DFT results

1. B diffusion along the Σ11 (332)[1-10] symmetric tilt grain boundary in bcc Mo: RPBE (remark: the same calculation in r2SCAN missed its lab check) energy barrier for interstitial boron migration parallel to [1-10] 1.97 eV, energy barrier for interstitial boron migration parallel to [11-3] 0.83 eV